Relaxed structures from a DFT study of Nb on Ir's site at the 1/2⟨110⟩ 60° dislocation in Ir (Fm-3m)

They can include metastable forms and reference structures, such as a clean host or a free molecule. Learned potentials proposed many of the starting structures, and made any amorphous part.

The defect in the dipole's cell (Ir629Nb), relaxed in PBEsol with the first 417 atoms held:
630
Lattice="41.2196 0 -0.6772 1.2199 26.5685 0.7014 0 0 8.1259" pbc="T T T"
Ir 34.02 0.874 -0.262
Ir 29.19 1.041 -0.292
Ir 24.336 1.26 -0.314
Ir 38.848 0.854 -0.192
Ir 35.643 3.057 -0.193
Ir 30.854 3.17 -0.224
Ir 26.027 3.374 -0.24
Ir 32.51 5.323 -0.163
Ir 27.737 5.492 -0.171
Ir 22.82 5.698 -0.175
Ir 40.429 3.069 -0.131
Ir 37.247 5.254 -0.142
Ir 24.94 7.872 -0.109
Ir 20.484 8.04 -0.073
Ir 26.536 10.019 -0.053
Ir 16.011 7.983 0.024
Ir 21.998 10.23 -0.01
Ir 23.564 12.403 0.025
Ir 17.475 10.246 0.074
Ir 19.005 12.484 0.07
Ir 15.953 14.682 0.139
Ir 20.551 14.695 0.09
Ir 22.118 16.889 0.12
Ir 12.946 10.178 0.213
Ir 14.444 12.432 0.158
Ir 11.351 14.57 0.23
Ir 23.715 19.074 0.159
Ir 25.382 21.24 0.206
Ir 11.497 7.925 0.259
Ir 9.859 12.287 0.304
Ir 27.056 23.379 0.269
Ir 28.732 25.497 0.338
Ir 23.893 25.694 0.313
Ir 8.376 9.992 0.387
Ir 5.27 12.09 0.448
Ir 6.76 14.384 0.36
Ir 2.274 7.549 0.544
Ir 6.922 7.704 0.468
Ir 3.773 9.811 0.503
Ir 2.463 0.949 0.604
Ir 3.997 3.19 0.607
Ir 0.762 5.301 0.563
Ir 5.506 5.436 0.586
Ir 7.292 1.122 0.678
Ir 8.803 3.365 0.669
Ir 10.305 5.602 0.677
Ir 12.145 1.304 0.775
Ir 17.028 1.386 0.948
Ir 13.699 3.519 0.879
Ir 21.9 1.357 1.022
Ir 18.641 3.585 1.041
Ir 36.431 0.846 1.119
Ir 31.609 0.943 1.074
Ir 26.766 1.15 1.052
Ir 33.252 3.097 1.143
Ir 28.447 3.265 1.122
Ir 23.597 3.489 1.104
Ir 15.245 5.711 1.092
Ir 38.034 3.048 1.187
Ir 34.88 5.274 1.2
Ir 39.614 5.263 1.228
Ir 30.131 5.398 1.186
Ir 25.317 5.599 1.183
Ir 20.22 5.746 1.175
Ir 27.206 7.746 1.238
Ir 18.258 8.008 1.315
Ir 22.705 7.995 1.259
Ir 24.265 10.141 1.319
Ir 2.131 25.277 1.271
Ir 19.733 10.259 1.379
Ir 21.284 12.469 1.398
Ir 22.851 14.649 1.43
Ir 5.482 23.209 1.39
Ir 6.988 25.452 1.382
Ir 13.752 7.978 1.495
Ir 15.216 10.219 1.49
Ir 16.726 12.467 1.462
Ir 13.652 14.636 1.533
Ir 18.251 14.704 1.465
Ir 24.428 16.827 1.468
Ir 15.171 16.891 1.512
Ir 19.802 16.921 1.481
Ir 12.038 19.034 1.535
Ir 16.707 19.131 1.51
Ir 21.382 19.122 1.511
Ir 8.789 21.141 1.481
Ir 13.537 21.285 1.504
Ir 18.272 21.353 1.531
Ir 10.291 23.387 1.456
Ir 15.081 23.522 1.514
Ir 11.82 25.629 1.454
Ir 12.154 12.372 1.579
Ir 9.054 14.484 1.645
Ir 10.546 16.768 1.584
Ir 7.398 18.868 1.626
Ir 23.007 21.306 1.554
Ir 24.653 23.467 1.613
Ir 19.867 23.557 1.579
Ir 16.652 25.742 1.564
Ir 21.483 25.749 1.647
Ir 9.222 7.81 1.74
Ir 10.664 10.097 1.656
Ir 7.565 12.187 1.735
Ir 5.95 16.577 1.71
Ir 26.309 25.604 1.682
Ir 6.079 9.893 1.807
Ir 0.049 0.886 1.904
Ir 1.602 3.119 1.934
Ir 3.131 5.362 1.928
Ir 4.603 7.618 1.871
Ir 4.875 1.031 1.997
Ir 6.399 3.274 1.99
Ir 7.892 5.521 1.958
Ir 9.719 1.218 2.072
Ir 11.224 3.461 2.081
Ir 14.583 1.353 2.225
Ir 19.468 1.397 2.347
Ir 16.165 3.555 2.34
Ir 12.782 5.647 2.277
Ir 34.02 0.874 2.447
Ir 29.19 1.041 2.416
Ir 24.336 1.26 2.395
Ir 21.138 3.581 2.435
Ir 38.848 0.854 2.517
Ir 35.643 3.057 2.515
Ir 30.854 3.17 2.485
Ir 26.027 3.374 2.469
Ir 32.51 5.323 2.546
Ir 27.737 5.492 2.538
Ir 17.706 5.741 2.507
Ir 22.82 5.698 2.534
Ir 40.429 3.069 2.577
Ir 37.247 5.254 2.567
Ir 24.94 7.872 2.6
Ir 20.484 8.04 2.636
Ir 16.011 7.983 2.732
Ir 26.536 10.019 2.656
Ir 21.998 10.23 2.698
Ir 23.564 12.403 2.733
Ir 4.559 25.355 2.693
Ir 17.475 10.246 2.783
Ir 19.005 12.484 2.778
Ir 15.953 14.682 2.848
Ir 20.551 14.695 2.799
Ir 17.486 16.921 2.847
Ir 22.118 16.889 2.828
Ir 6.395 21.055 2.807
Ir 11.166 21.22 2.848
Ir 7.888 23.301 2.78
Ir 12.688 23.464 2.837
Ir 9.407 25.544 2.772
Ir 12.946 10.178 2.922
Ir 14.444 12.432 2.867
Ir 11.351 14.57 2.938
Ir 12.857 16.839 2.896
Ir 9.711 18.96 2.923
Ir 14.371 19.093 2.871
Ir 19.045 19.142 2.863
Ir 23.715 19.074 2.867
Ir 25.382 21.24 2.915
Ir 15.905 21.333 2.87
Ir 20.639 21.343 2.898
Ir 17.475 23.554 2.904
Ir 14.233 25.7 2.857
Ir 11.497 7.925 2.968
Ir 9.859 12.287 3.013
Ir 8.244 16.68 2.993
Ir 27.056 23.379 2.977
Ir 22.258 23.529 2.953
Ir 28.732 25.497 3.046
Ir 23.893 25.694 3.022
Ir 19.07 25.762 2.969
Ir 8.376 9.992 3.096
Ir 6.76 14.384 3.069
Ir 6.922 7.704 3.177
Ir 3.773 9.811 3.212
Ir 5.27 12.09 3.156
Ir 2.463 0.949 3.312
Ir 3.997 3.19 3.316
Ir 0.762 5.301 3.272
Ir 5.506 5.436 3.295
Ir 2.274 7.549 3.253
Ir 7.292 1.122 3.386
Ir 8.803 3.365 3.377
Ir 10.305 5.602 3.386
Ir 12.145 1.304 3.484
Ir 13.699 3.519 3.587
Ir 17.028 1.386 3.657
Ir 21.9 1.357 3.731
Ir 18.641 3.585 3.749
Ir 36.431 0.846 3.828
Ir 31.609 0.943 3.783
Ir 26.766 1.15 3.761
Ir 28.447 3.265 3.831
Ir 23.597 3.489 3.813
Ir 15.245 5.711 3.801
Ir 38.034 3.048 3.895
Ir 33.252 3.097 3.852
Ir 34.88 5.274 3.908
Ir 39.614 5.263 3.937
Ir 30.131 5.398 3.894
Ir 25.317 5.599 3.892
Ir 20.22 5.746 3.883
Ir 27.206 7.746 3.947
Ir 18.258 8.008 4.023
Ir 22.705 7.995 3.968
Ir 24.265 10.141 4.028
Ir 2.131 25.277 3.98
Ir 19.733 10.259 4.088
Ir 21.284 12.469 4.106
Ir 22.851 14.649 4.139
Ir 5.482 23.209 4.098
Ir 6.988 25.452 4.091
Ir 13.752 7.978 4.203
Ir 15.216 10.219 4.199
Ir 16.726 12.467 4.17
Ir 13.652 14.636 4.241
Ir 18.251 14.704 4.174
Ir 24.428 16.827 4.177
Ir 15.171 16.891 4.221
Ir 19.802 16.921 4.19
Ir 12.038 19.034 4.244
Ir 16.707 19.132 4.218
Ir 21.382 19.122 4.219
Ir 8.789 21.141 4.19
Ir 13.537 21.285 4.213
Ir 18.272 21.353 4.239
Ir 10.291 23.387 4.164
Ir 15.081 23.522 4.222
Ir 11.82 25.629 4.163
Ir 12.154 12.372 4.288
Ir 10.546 16.768 4.292
Ir 7.398 18.868 4.335
Ir 23.007 21.306 4.263
Ir 24.653 23.467 4.322
Ir 19.867 23.557 4.287
Ir 16.652 25.742 4.273
Ir 9.222 7.81 4.449
Ir 10.664 10.097 4.365
Ir 7.565 12.187 4.444
Ir 9.054 14.484 4.353
Ir 5.95 16.577 4.419
Ir 26.309 25.604 4.39
Ir 21.483 25.749 4.355
Ir 6.079 9.893 4.516
Ir 0.049 0.886 4.613
Ir 1.602 3.119 4.642
Ir 3.131 5.362 4.637
Ir 4.603 7.618 4.579
Ir 4.875 1.031 4.705
Ir 6.399 3.274 4.699
Ir 7.892 5.521 4.667
Ir 9.719 1.218 4.78
Ir 11.224 3.461 4.79
Ir 14.583 1.353 4.933
Ir 16.165 3.555 5.048
Ir 12.782 5.647 4.985
Ir 29.19 1.041 5.125
Ir 24.336 1.26 5.103
Ir 19.468 1.397 5.056
Ir 21.138 3.581 5.144
Ir 34.02 0.874 5.156
Ir 38.848 0.854 5.226
Ir 35.643 3.057 5.224
Ir 30.854 3.17 5.194
Ir 26.027 3.374 5.178
Ir 27.737 5.492 5.246
Ir 17.706 5.741 5.216
Ir 22.82 5.698 5.243
Ir 40.429 3.069 5.286
Ir 32.51 5.323 5.254
Ir 37.247 5.254 5.275
Ir 24.94 7.872 5.308
Ir 20.484 8.04 5.344
Ir 16.011 7.983 5.441
Ir 26.536 10.019 5.365
Ir 21.998 10.23 5.407
Ir 23.564 12.403 5.442
Ir 4.559 25.355 5.402
Ir 17.475 10.246 5.492
Ir 19.005 12.484 5.487
Ir 20.551 14.695 5.508
Ir 22.118 16.889 5.537
Ir 6.395 21.055 5.516
Ir 7.888 23.301 5.489
Ir 12.688 23.464 5.546
Ir 9.407 25.544 5.481
Ir 12.946 10.178 5.63
Ir 14.444 12.432 5.576
Ir 11.351 14.57 5.647
Ir 15.953 14.682 5.556
Ir 12.857 16.839 5.605
Ir 17.486 16.921 5.556
Ir 9.711 18.96 5.631
Ir 14.371 19.093 5.58
Ir 19.045 19.142 5.572
Ir 23.715 19.074 5.576
Ir 11.166 21.22 5.557
Ir 25.382 21.24 5.623
Ir 15.905 21.333 5.579
Ir 20.639 21.343 5.607
Ir 17.475 23.554 5.613
Ir 14.233 25.7 5.565
Ir 11.497 7.925 5.676
Ir 9.859 12.287 5.722
Ir 8.244 16.68 5.702
Ir 27.056 23.379 5.686
Ir 22.258 23.529 5.662
Ir 23.893 25.694 5.73
Ir 19.07 25.762 5.678
Ir 8.376 9.992 5.804
Ir 6.76 14.384 5.778
Ir 28.732 25.497 5.755
Ir 6.922 7.704 5.885
Ir 3.773 9.811 5.921
Ir 5.27 12.09 5.865
Ir 2.463 0.949 6.021
Ir 3.997 3.19 6.024
Ir 0.762 5.301 5.981
Ir 5.506 5.436 6.003
Ir 2.274 7.549 5.961
Ir 7.292 1.122 6.095
Ir 8.803 3.365 6.086
Ir 10.305 5.602 6.094
Ir 12.145 1.304 6.192
Ir 13.699 3.519 6.296
Ir 17.028 1.386 6.366
Ir 21.9 1.357 6.439
Ir 36.431 0.846 6.537
Ir 31.609 0.943 6.492
Ir 26.766 1.15 6.47
Ir 28.447 3.265 6.539
Ir 23.597 3.489 6.521
Ir 18.641 3.585 6.458
Ir 15.245 5.711 6.509
Ir 38.034 3.048 6.604
Ir 33.252 3.097 6.561
Ir 34.88 5.274 6.617
Ir 39.614 5.263 6.645
Ir 30.131 5.398 6.603
Ir 25.317 5.599 6.6
Ir 20.22 5.746 6.592
Ir 27.206 7.746 6.655
Ir 18.258 8.008 6.732
Ir 22.705 7.995 6.677
Ir 24.265 10.141 6.737
Ir 2.131 25.277 6.689
Ir 19.733 10.259 6.796
Ir 21.284 12.469 6.815
Ir 22.851 14.649 6.848
Ir 5.482 23.209 6.807
Ir 6.988 25.452 6.799
Ir 13.752 7.978 6.912
Ir 15.216 10.219 6.908
Ir 16.726 12.467 6.879
Ir 18.251 14.704 6.882
Ir 24.428 16.827 6.886
Ir 15.171 16.891 6.929
Ir 19.802 16.921 6.899
Ir 16.707 19.132 6.927
Ir 21.382 19.122 6.928
Ir 8.789 21.141 6.899
Ir 13.537 21.285 6.922
Ir 18.272 21.353 6.948
Ir 10.291 23.387 6.873
Ir 15.081 23.522 6.931
Ir 11.82 25.629 6.871
Ir 12.154 12.372 6.997
Ir 13.652 14.636 6.95
Ir 10.546 16.768 7.001
Ir 7.398 18.868 7.043
Ir 12.038 19.034 6.952
Ir 23.007 21.306 6.971
Ir 24.653 23.467 7.03
Ir 19.867 23.557 6.996
Ir 16.652 25.742 6.982
Ir 10.664 10.097 7.074
Ir 9.054 14.484 7.062
Ir 5.95 16.577 7.128
Ir 26.309 25.604 7.099
Ir 21.483 25.749 7.064
Ir 9.222 7.81 7.158
Ir 6.079 9.893 7.224
Ir 7.565 12.187 7.153
Ir 0.049 0.886 7.322
Ir 3.131 5.362 7.346
Ir 4.603 7.618 7.288
Ir 4.875 1.031 7.414
Ir 1.602 3.119 7.351
Ir 6.399 3.274 7.407
Ir 7.892 5.521 7.376
Ir 9.719 1.218 7.489
Ir 11.224 3.461 7.498
Ir 14.583 1.353 7.642
Ir 12.782 5.647 7.694
Ir 19.468 1.397 7.765
Ir 16.165 3.555 7.757
Ir 21.138 3.581 7.852
Ir 17.706 5.741 7.925
Ir 4.559 25.355 8.11
Ir 6.395 21.055 8.225
Ir 7.888 23.301 8.198
Ir 9.407 25.544 8.19
Ir 12.857 16.839 8.313
Ir 17.486 16.921 8.265
Ir 9.711 18.96 8.34
Ir 14.371 19.093 8.289
Ir 19.045 19.142 8.28
Ir 11.166 21.22 8.266
Ir 15.905 21.333 8.287
Ir 20.639 21.343 8.316
Ir 12.688 23.464 8.254
Ir 17.475 23.554 8.321
Ir 14.233 25.7 8.274
Ir 8.244 16.68 8.411
Ir 22.258 23.529 8.371
Ir 19.07 25.762 8.387
Ir 34.148 7.5 -0.119
Ir 38.822 7.467 -0.116
Ir 29.503 7.642 -0.119
Ir 35.734 9.699 -0.086
Ir 40.366 9.703 -0.111
Ir 31.114 9.809 -0.073
Ir 37.291 11.907 -0.065
Ir 38.821 14.139 -0.054
Ir 40.344 16.381 -0.076
Ir 41.805 18.629 -0.054
Ir 32.682 11.963 -0.034
Ir 28.116 12.18 -0.007
Ir 34.261 14.156 0.002
Ir 29.706 14.347 0.036
Nb 35.821 16.387 0.031
Ir 25.144 14.57 0.064
Ir 31.277 16.504 0.081
Ir 26.723 16.739 0.107
Ir 32.845 18.644 0.141
Ir 37.328 18.6 0.096
Ir 28.334 18.902 0.157
Ir 35.236 20.879 0.219
Ir 30.182 21.046 0.21
Ir 40.24 20.884 0.267
Ir 36.838 23.022 0.341
Ir 31.901 23.155 0.285
Ir 3.665 16.477 0.446
Ir 38.467 25.217 0.427
Ir 33.596 25.281 0.364
Ir 2.171 14.211 0.516
Ir 41.781 23.073 0.462
Ir 0.67 11.954 0.553
Ir 36.483 7.469 1.237
Ir 41.158 7.497 1.235
Ir 31.818 7.556 1.234
Ir 33.421 9.734 1.277
Ir 38.051 9.681 1.256
Ir 28.817 9.902 1.289
Ir 34.992 11.929 1.308
Ir 39.587 11.918 1.265
Ir 30.397 12.07 1.335
Ir 36.542 14.133 1.329
Ir 41.1 14.164 1.257
Ir 38.088 16.359 1.338
Ir 3.973 20.986 1.343
Ir 25.84 12.298 1.363
Ir 31.98 14.235 1.375
Ir 27.427 14.463 1.405
Ir 33.547 16.402 1.409
Ir 29.004 16.628 1.449
Ir 39.554 18.618 1.404
Ir 35.06 18.585 1.474
Ir 30.607 18.779 1.507
Ir 26.033 19 1.513
Ir 32.656 20.934 1.567
Ir 37.778 20.864 1.586
Ir 27.772 21.152 1.564
Ir 29.474 23.273 1.631
Ir 39.321 23.043 1.738
Ir 34.346 23.052 1.657
Ir 36.028 25.222 1.743
Ir 31.162 25.384 1.703
Ir 4.466 14.287 1.794
Ir 40.911 25.243 1.844
Ir 1.461 9.747 1.895
Ir 2.971 12.011 1.86
Ir 1.389 16.412 1.884
Ir 2.84 18.655 1.852
Ir 1.481 20.938 2.419
Ir 34.148 7.498 2.59
Ir 38.821 7.47 2.595
Ir 29.502 7.64 2.589
Ir 35.733 9.691 2.623
Ir 40.367 9.703 2.597
Ir 31.114 9.809 2.636
Ir 40.358 16.38 2.643
Ir 37.296 11.885 2.652
Ir 32.693 11.983 2.674
Ir 28.115 12.179 2.702
Ir 38.819 14.136 2.661
Ir 34.265 14.163 2.711
Ir 29.704 14.344 2.743
Ir 35.821 16.356 2.717
Ir 41.809 18.633 2.657
Ir 3.047 23.115 2.666
Ir 25.144 14.57 2.772
Ir 31.262 16.51 2.803
Ir 26.724 16.739 2.818
Ir 37.294 18.589 2.797
Ir 32.844 18.642 2.855
Ir 28.331 18.902 2.865
Ir 35.261 20.898 2.939
Ir 30.182 21.047 2.919
Ir 40.239 20.881 2.978
Ir 31.901 23.154 2.994
Ir 5.107 18.754 3.079
Ir 36.851 23.037 3.051
Ir 38.469 25.22 3.135
Ir 33.596 25.281 3.073
Ir 2.173 14.21 3.224
Ir 3.663 16.477 3.156
Ir 41.779 23.073 3.171
Ir 0.671 11.952 3.26
Ir 36.484 7.467 3.946
Ir 41.16 7.497 3.943
Ir 31.819 7.557 3.943
Ir 33.421 9.736 3.984
Ir 38.051 9.683 3.967
Ir 28.818 9.903 3.998
Ir 34.993 11.929 4.017
Ir 39.594 11.915 3.973
Ir 30.399 12.071 4.042
Ir 36.542 14.133 4.047
Ir 41.105 14.155 3.963
Ir 25.839 12.299 4.071
Ir 31.984 14.24 4.083
Ir 27.426 14.463 4.114
Ir 33.554 16.403 4.118
Ir 38.076 16.361 4.051
Ir 39.542 18.615 4.108
Ir 3.973 20.985 4.052
Ir 29.007 16.628 4.16
Ir 35.07 18.582 4.18
Ir 30.603 18.784 4.215
Ir 26.032 19.002 4.222
Ir 32.668 20.94 4.275
Ir 37.772 20.865 4.291
Ir 27.771 21.152 4.273
Ir 29.473 23.272 4.34
Ir 39.32 23.046 4.447
Ir 34.354 23.054 4.366
Ir 31.16 25.384 4.412
Ir 4.466 14.286 4.503
Ir 36.028 25.224 4.453
Ir 1.461 9.747 4.604
Ir 2.972 12.011 4.569
Ir 1.387 16.41 4.594
Ir 2.843 18.653 4.56
Ir 40.91 25.243 4.553
Ir 1.479 20.938 5.126
Ir 34.148 7.498 5.298
Ir 38.821 7.47 5.3
Ir 29.502 7.64 5.297
Ir 35.733 9.691 5.332
Ir 40.367 9.702 5.307
Ir 31.114 9.808 5.344
Ir 37.297 11.884 5.341
Ir 40.359 16.378 5.327
Ir 32.693 11.984 5.386
Ir 28.115 12.179 5.41
Ir 38.821 14.137 5.361
Ir 34.264 14.165 5.422
Ir 41.805 18.634 5.364
Ir 3.047 23.115 5.374
Ir 29.703 14.343 5.453
Ir 25.143 14.57 5.482
Ir 35.815 16.364 5.466
Ir 31.263 16.507 5.489
Ir 26.724 16.738 5.523
Ir 32.846 18.638 5.547
Ir 37.292 18.596 5.517
Ir 28.331 18.902 5.575
Ir 35.26 20.899 5.629
Ir 30.184 21.047 5.627
Ir 40.239 20.885 5.685
Ir 31.902 23.154 5.702
Ir 5.107 18.754 5.789
Ir 36.846 23.04 5.757
Ir 38.467 25.219 5.845
Ir 33.596 25.281 5.781
Ir 2.172 14.21 5.934
Ir 3.664 16.476 5.861
Ir 41.781 23.074 5.88
Ir 0.671 11.952 5.971
Ir 36.483 7.469 6.656
Ir 41.158 7.497 6.652
Ir 31.818 7.556 6.651
Ir 33.421 9.735 6.691
Ir 38.051 9.68 6.678
Ir 28.817 9.902 6.706
Ir 34.993 11.93 6.726
Ir 39.587 11.918 6.683
Ir 30.397 12.07 6.75
Ir 41.1 14.164 6.672
Ir 25.84 12.298 6.78
Ir 36.543 14.131 6.752
Ir 31.98 14.235 6.793
Ir 27.427 14.463 6.823
Ir 33.544 16.402 6.834
Ir 38.081 16.367 6.758
Ir 39.551 18.621 6.812
Ir 3.974 20.985 6.761
Ir 29.005 16.629 6.871
Ir 35.058 18.593 6.902
Ir 30.608 18.779 6.921
Ir 26.033 19 6.931
Ir 32.658 20.934 6.981
Ir 37.771 20.871 6.992
Ir 27.772 21.152 6.981
Ir 29.474 23.273 7.048
Ir 34.348 23.053 7.076
Ir 31.162 25.384 7.12
Ir 4.465 14.287 7.212
Ir 39.321 23.045 7.157
Ir 36.028 25.222 7.163
Ir 1.461 9.747 7.312
Ir 2.972 12.011 7.278
Ir 1.389 16.412 7.305
Ir 2.84 18.654 7.268
Ir 40.911 25.242 7.261
Ir 1.48 20.936 7.836
Ir 3.047 23.114 8.083
Ir 5.106 18.754 8.497
